Computed values

Within MACE-MPA-0 (machine-learned potential), Lu₂ScAlO₆ (space group R3̄) (36% unlike-species pairs, R3̄ ordering) is found to have a volume per atom of 11.9 Å³ per atom.